Simulation summary

a-InGaZnO4 cooled at a rate of 270 × 10¹² K/s, O atom (neighbours Ga at 1.82 Å (which has 3 O), Ga at 1.95 Å (5 O), In at 2.12 Å (5 O); 2.63 Å from the defect) at an O vacancy holding two H (charge 0; as two H on metals; the missing O was bonded to 2 Ga and 1 Zn; nearest metals Zn at 1.8 Å, Ga at 2.0 Å, Ga at 2.2 Å, In at 3.6 Å and Zn at 3.7 Å); LAK ΔSCF on r²SCAN geometries (remark: not checked against measurements; a learned potential made the glass; includes a lasting rearrangement of the glass); O 1s XPS binding energy shift vs. the mean over O atoms in the defect-free film: 0.06 eV